DFT results

Crystal; Symmetry; Functional; Result
RhIn6Sb2; P-62m; r²SCAN+rVV10; "closest Rh–In contact distance 2.80 Å; closest In–Sb contact distance 3.02 Å"
YNiB4; I4/mmm; r²SCAN; "B–B nearest-neighbor distance 1.68 Å; closest Ni–B contact distance 2.07 Å; closest Y–B contact distance 2.76 Å"
Sr2CuGeSi2; Fmmm; r²SCAN; "closest Cu–Si contact distance 2.32 Å; closest Cu–Ge contact distance 2.42 Å; closest Sr–Ge contact distance 3.32 Å"
Ti4NbTe8; C2/m; r²SCAN+rVV10; "closest Ti–Te contact distance 2.71 Å; closest Nb–Te contact distance 2.81 Å"
Pt12ZnGa3; P4/mmm; r²SCAN; "closest Pt–Ga contact distance 2.74 Å; Pt–Pt nearest-neighbor distance 2.76 Å; closest Pt–Zn contact distance 2.76 Å"
Ca4MgAg5; P4/mmm; r²SCAN; "Ag–Ag nearest-neighbor distance 2.91 Å; closest Mg–Ag contact distance 2.94 Å; closest Ca–Ag contact distance 3.17 Å"
KBr2Cl4; I-42d; r²SCAN+rVV10; "closest Br–Cl contact distance 2.36 Å; closest K–Cl contact distance 3.15 Å"
Sc2Rh2Au; P4/mbm; r²SCAN; "closest Sc–Rh contact distance 2.62 Å; closest Rh–Au contact distance 2.79 Å"
Sc3Ni11Ge4; P6_3/mmc; r²SCAN; "closest Ni–Ge contact distance 2.27 Å; closest Sc–Ge contact distance 2.73 Å"
LaMg2In3; P6_3/mmc; r²SCAN; "closest Mg–In contact distance 2.94 Å; closest La–In contact distance 3.34 Å"
Cu3TiO4; C2/m; r²SCAN+U; "closest Cu–O contact distance 1.84 Å; closest Ti–O contact distance 1.95 Å"
Tl2HgNp3O12; C2/m; r²SCAN; "closest Np–O contact distance 1.79 Å; closest Hg–O contact distance 2.01 Å; closest Tl–O contact distance 2.74 Å"